- bare tetragonal SrTiO3(001), TiO2-ended, etch step CH3Cl(g) → CH3 (on 1 O) + Cl (on 1 Ti) (CH3Cl breaking its C-Cl bond), 1.21 nm² cell: RPBE//r2SCAN+rVV10 (remark: not checked against measurements) activation barrier (from the adsorbed state) 1.50 eV, transition-state energy (relative to the separated reactants) 1.49 eV, reverse barrier 2.11 eV
- formation of the WH2Cl⁺/Cl⁻ ion pair in electron collisions with free WH2Cl2 molecules: CCSD(T)//ωB97X-D3(BJ) (remark: not checked against measurements) thermochemical threshold energy at 0 K 9.31 eV
- a-HfO2 (6.7 OH/nm²), reaction O-H* + Hf(MeCp)2Me2 → O-Hf(MeCp)2Me* + CH4 (Hf(MeCp)2Me2 = dimethylbis(methylcyclopentadienyl)hafnium) at a full inhibitor layer of (dimethylamino)trimethylsilane (bound by SiMe3(NMe2) + H* → SiC3H9* + C2H7N; 2.5 per nm²), less one molecule per cell,, 1.19 nm² supercell, gas pressure 10 Pa: transition-state theory on ωB97M-V//r2SCAN+rVV10 (remark: not checked against measurements; one patch of a glass that a learned potential made; other bonds change too; with estimated vibrations) log10 of the net rate per site in s⁻¹, ignoring competing reactions (150 °C) -6.1, log10 of the net rate per site in s⁻¹, ignoring competing reactions (250 °C) -5.4, log10 of the net rate per site in s⁻¹, ignoring competing reactions (350 °C) -5.0
- CNC(CH3)NCHO* → CNC(CH3)NCO* + H* on Ir(111): r2SCAN+rVV10//rev-vdW-DF2 (remark: not checked against measurements) reaction energy (each species adsorbed separately) -0.24 eV
- NiSi2 thermal ALD (surface: Si-terminated NiSi2(111), pulse 1: Ni(iPr-dad)2, pulse 2: Si3H8), doses: 10 Pa for 2 s then 100 Pa for 10 s, with 5 s purges, iPr-dad: 1,4-diisopropyl-1,4-diazabutadiene: a mean-field microkinetic model on optB88-vdW//rev-vdW-DF2 (worse than guessing on published processes) (remark: this model missed its lab check; growth from the precursor alone may be false; the model has no sink for the precursor's carbon, so any that stays limits growth; no growth of NiSi2, with solid Si3N4 favoured; that may be false, as this functional puts deposition too far uphill; not yet steady) net Ni growth per cycle (100 °C) 0.00 atoms/nm², net Si growth per cycle (100 °C) 0.00 atoms/nm², net Ni growth per cycle (200 °C) 0.0053 atoms/nm², net Si growth per cycle (200 °C) 0.011 atoms/nm²
- α-cristobalite SiO2(101) surface with a single-silanol density of 4.9 nm⁻², reaction O-MoOCl3* + H → O-MoOCl2* + HCl (ligand's removal by a hydrogen atom; following O-H* + MoOCl4 → O-MoOCl3* + HCl; the grafted Mo is bonded to one O of the surface), 1.63 nm² surface cell: r2SCAN+rVV10 zero-point correction to the reaction energy (from the separated reactants to the separated products) 0.14 eV
- beta-silicon nitride, P_N defect, charge +2, C3 symmetry, atom: the defect's P, with 1 N and 3 Si as neighbours: RPBE at r2SCAN's lattice single-atom (Einstein) wavenumber (stiffest axis, with all other atoms held) 500 cm-1
- wurtzite GaN in P63mc, Ir on Ga's site, net spin 2 μB at charge 0 and 3 μB at charge -1: HISS (remark: from an extrapolated curve; such barriers missed their lab check, and real ones can be far lower) classical capture barrier from the configuration-coordinate curves (hole capture at charge -1) 1.50 eV
- Y2CoGa8 in P4/mmm, at the r2SCAN equilibrium geometry: r2SCAN+SOC + Boltzmann transport with a constant relaxation time (remark: the same calculation in r2SCAN missed its lab check on Hall coefficients for a constant mean free path; so anisotropic that a polycrystal's value can lie far from the mean) ordinary weak-field Hall coefficient at 295 K (negative if electron-like) (field along a) -1.73 ×10⁻¹⁰ m³/C, ordinary weak-field Hall coefficient at 295 K (negative if electron-like) (field along c) -3.49 ×10⁻¹⁰ m³/C, ordinary weak-field Hall coefficient at 295 K (negative if electron-like) (averaged over directions) -2.32 ×10⁻¹⁰ m³/C
- amorphous In-Ga-Zn oxide (In:Ga:Zn = 5:1:6), O atom (bonded to 2 In and 1 Zn; 2.69 Å from the defect) at an O vacancy holding one H (charge -1; as H on metal; the missing O was bonded to 1 In, 1 Ga and 1 Zn; nearest metals Ga at 1.8 Å, Zn at 2.1 Å, In at 2.7 Å, In at 3.0 Å and Zn at 3.0 Å): HSE06 on r2SCAN geometries (remark: such values missed their lab check; a learned potential made the glass; it may ionize in a larger cell; metals trap two of the electrons, and in HSE06 such forms are almost never as stable as charge +1; includes a lasting rearrangement of the glass) quadrupole coupling C_Q of ¹⁷O 5.59 MHz
- H3PO4-assisted hydrolysis of the Si–N bond in the silicon nitride cluster model Si(NH2)2F-NHSiH3 in aqueous solution, 3 extra explicit H2O, [etchant] = 1 M, associative pathway: ωB97M-V/SMD//B3LYP-D4 (remark: this method missed its lab check) electronic energy of the third intermediate relative to the separated reactants (adduct) -144.2 kJ/mol, electronic energy of the fourth transition state relative to the separated reactants (2 H transfers) -131.0 kJ/mol, electronic energy of the fourth intermediate relative to the separated reactants (adduct) -151.5 kJ/mol, electronic energy of the fifth transition state relative to the separated reactants (Si-O breaks) -96.4 kJ/mol, electronic energy of the fifth intermediate relative to the separated reactants (adduct) -145.0 kJ/mol, electronic energy of the sixth transition state relative to the separated reactants (Si-O forms) -101.7 kJ/mol
- amorphous InGaZnO4 with 6.9 OH per nm², C atom (bonded to 3 H and N; one of 2 alike) of intact adsorbed HNMe2, coverage 0.86 per nm²: PBEsol ΔSCF on r2SCAN+rVV10 geometries (remark: not checked against measurements; one small patch, and a learned potential made the glass; the surface is metastable, as it has a lower form) core-level C 1s binding-energy shift (relative to C bonded to 3 H and N in gaseous HNMe2) -0.55 eV
- wurtzite GaN with Sc on 41.7% of the cation sites, with the dopants confined to every second basal plane, stress-free, Ga28Sc20N48 cell, uniform polarization reversal through the layered hexagonal structure: r2SCAN+rVV10 spontaneous polarization (half the charge switched along c) 113.4 μC/cm², mean travel of the anions relative to the cations 1.191 Å, effective charge of an anion over its travel -2.98 e
- RuAl(110) (clean surface), C atom (bonded to 3 H and C) of intact adsorbed HNEtMe, 1.00 nm⁻² coverage: PBEsol ΔSCF on r2SCAN+rVV10 geometries (remark: its lab check passed, but had no case like this) core-level C 1s binding energy (from the Fermi level, calibrated to one measured line) 284.86 eV
- bromellite (beryllium oxide), Zr_Be defect: DD-RSH-CAM (remark: less sure for a partly filled d or f shell; a charge may not be stable; the host's gap may be too wide) transition level above valence band (0/-1) 9.68 eV, transition level below conduction band (0/-1) 2.00 eV, transition level above valence band (-1/-2) 9.87 eV, transition level below conduction band (-1/-2) 1.80 eV
- Y on Hf's site near the interface of monoclinic HfO2(001) on amorphous SiO2, 0.9 Å into monoclinic HfO2 from interface 2, site bonded to 7 O: TASK (remark: one site in one model; the same calculation in HSE06 missed its lab check) transition level above valence band of monoclinic HfO2 (+1/-1) 0.70 eV
- parallel-plate capacitor of wurtzite-type Al0.67Sc0.33N(0001) with both Pt(110) plates grounded, monodomain ferroelectric 8 cation layers thick, fcc Pt strained to be commensurate with it, less abundant cation ordered into zigzag chains, sharp interfaces: PBEsol on r2SCAN+rVV10 geometries (remark: the same calculation in HSE06 missed its lab check; the electrode is strained by up to 6.5%) electron barrier (interface that the polarization points away from) 1.64 eV, electron barrier (interface that the polarization points toward) 1.50 eV, hole barrier (interface that the polarization points away from) 1.08 eV, hole barrier (interface that the polarization points toward) 1.22 eV
- Ru(0001) at a terrace loading of 1.0 F/nm², etch step *RuO3 + *F → RuO3F(g) (the Ru is an adatom, and takes F from the terrace), 1.01 nm² surface cell: rev-vdW-DF2//r2SCAN+rVV10 (remark: not checked against measurements; a structure isn't fully relaxed; its electronic state is in doubt; other bonds change too; the open-shell product is less sure) desorption energy of the gaseous product 5.13 eV
- cubic zinc-blende GaN with 16.7% of the cations substituted by Mg and 16.7% by Si, relaxed lattice parameters and positions (zero stress), one Ga32Mg8Si8N48 SQS, no configurational averaging: PBEsol (remark: not checked against measurements) energy relative to the wurtzite phase -2.9 meV per formula unit
- a free-standing (001) film of 6 cation layers cut from polar orthorhombic (Pca21) Hf0.5Zr0.5O2, polar axis c, Hf and Zr in alternate planes, 1×2 cell, with 1 × (F⁻ added on the positive face and O replaced by F on the negative face) per 53 Å² cell: r2SCAN+rVV10 (remark: not checked against measurements) change from the bulk in the spacing between cation layers 1 and 2 (counted from the polarization's positive face) -2.3 %, change from the bulk in the spacing between cation layers 2 and 3 (counted from the polarization's positive face) 1.4 %, change from the bulk in the spacing between cation layers 3 and 4 (counted from the polarization's positive face) 0.3 %, change from the bulk in the spacing between cation layers 4 and 5 (counted from the polarization's positive face) 1.7 %, change from the bulk in the spacing between cation layers 5 and 6 (counted from the polarization's positive face) 0.8 %
- isolated neutral Rb–Hg atom pair, zero of energy at infinitely separated atoms, lowest electronic state obtained: scalar-relativistic LDA (remark: not checked against measurements) interaction energy (0.8 Å apart) 664.0 eV, interaction energy (0.9 Å apart) 408.7 eV, interaction energy (1 Å apart) 256.4 eV, interaction energy (1.1 Å apart) 164.7 eV, interaction energy (1.2 Å apart) 108.2 eV, interaction energy (1.3 Å apart) 72.40 eV
- reaction of adsorbed Ti(NH)I2 to give adsorbed Ti(HI)NI on a slab of TiN(100) terminated by N/Ti: r2SCAN+rVV10//rev-vdW-DF2 (remark: the same calculation in rev-vdW-DF2 missed its lab check) activation barrier from the adsorbed reactant 3.06 eV
- Cu2O(100) with 5.6 bridging OH per 100 Å² (model for the native oxide on copper), reaction Ru(EtCp)2 → Ru(EtCp)* + EtCp* (Ru(EtCp)2 = bis(ethylcyclopentadienyl)ruthenium), 1.43 nm² supercell: optB88-vdW//r2SCAN+rVV10 (remark: r2SCAN+rVV10 missed its lab check on barriers; the saddle may be that of another motion) activation barrier (from the adsorbed state) 3.30 eV, transition-state energy (relative to the separated reactants) 2.13 eV
- CH3CH(ads) → CH2CH(ads) + H(ads) on Al-terminated Al3Ti(110): harmonic transition-state theory on r2SCAN+rVV10//rev-vdW-DF2 (remark: the same calculation in rev-vdW-DF2 missed its lab check on barriers) log10 of the forward rate constant in s⁻¹ (200 °C) 2.2, log10 of the forward rate constant in s⁻¹ (300 °C) 4.0, log10 of the forward rate constant in s⁻¹ (400 °C) 5.2, log10 of the backward rate constant in s⁻¹ (300 °C, per site at unit coverages) 6.9
- YRu2Si2 in I4/mmm, at the r2SCAN equilibrium geometry: HSE06 product ρλ of resistivity and mean free path (constant mean free path, along a) 17.1 ×10⁻¹⁶ Ω m², product ρλ of resistivity and mean free path (constant mean free path, along c) 10.2 ×10⁻¹⁶ Ω m², product ρλ of resistivity and mean free path (constant mean free path, from the conductivity's mean over directions) 14.0 ×10⁻¹⁶ Ω m²
- trimolybdenum silicide in Pm-3n, C_i defect: PBEsol (remark: not checked against measurements) formation energy relative to that of C's most stable site (extreme Mo-rich limit, where a native defect costs no energy) 1.14 eV, formation energy relative to that of C's most stable site (extreme Si-rich limit, where a native defect costs no energy) 0.66 eV, formation energy relative to that of C's most stable site (chemical potentials midway between their two extremes) 0.19 eV
- gaseous ZnCl(NC4H8), name: chloro(pyrrolidino)zinc: ωB97X-D3(BJ) Hirshfeld charge on the Zn atom 0.55 e, Hirshfeld charge on the Cl atom -0.31 e, Hirshfeld charge on the pyrrolidino ligand -0.24 e
- LaCoGe3 in I4mm, at the r2SCAN equilibrium geometry: r2SCAN + Boltzmann transport with a constant mean free path (remark: this method missed its lab check; the bands' parts of the mean Hall coefficient nearly cancel, so unequal scattering could change even its sign) apparent carrier density from the size of the mean Hall coefficient at 295 K 6.61 ×10²² cm⁻³, Hall mobility at 295 K per nm of mean free path 0.452 cm²/(V s)
- Al(CH3CH(CH3)O)Cl adsorbed on Al-terminated γ-TiAl(110): rev-vdW-DF2 net Bader charge on the adsorbate -0.70 e, work function change on adsorption (one adsorbate per 1.37 nm²) -0.12 eV, highest harmonic wavenumber of the adsorbate 3019 cm-1
- amorphous In-Ga-O with In:Ga = 2:1, In atom (bonded to 6 O at 2.08 to 2.51 Å), pristine, quenched model 1: HSE06 on r2SCAN geometries (remark: such values missed their lab check, which had only other elements; a learned potential made the glass; the sign means little, as η is near 1) quadrupole coupling C_Q of ¹¹⁵In -213 MHz
- 4H-SiC in P63mc, Ge on C's site, 4H polytype, hexagonal (h) C site, charge +2, 2 unpaired electrons, no free-carrier scattering, averaged over directions: PBEsol (partly with r2SCAN force constants) + T-matrix and Boltzmann transport (remark: the same calculation in r2SCAN missed its lab check on dopants that give free carriers; the defect's scattering is probably a little low; leaves out scattering by the defect's spin or reorientation; rough, as its electronic state depends on the k-points; the force constants are rough; sensitive to a small gap between the defect's levels) threshold defect concentration (lowering the lattice thermal conductivity at 300 K by 10%) 6.1e+17 cm⁻³, threshold defect concentration (lowering the lattice thermal conductivity at 300 K by 50%) 1.3e+19 cm⁻³
- La_Zr–V_O complex at the 180° (010) domain wall in orthorhombic Pca2_1 ZrO2, unreversed tetragonal mode, in-register polar layers, q = +1, pair at nonpolar parent positions (0, 0, 0) and (-0.25, -0.25, -0.25), O site (CN = 3), A_DW = 54 Å² per pair: r2SCAN+rVV10 (remark: not checked against measurements; the defect's form is only metastable; uncorrected for its images' field, which can attract the wall; the defect changes its form as the wall passes) size of its energy difference between the two domains 0.280 eV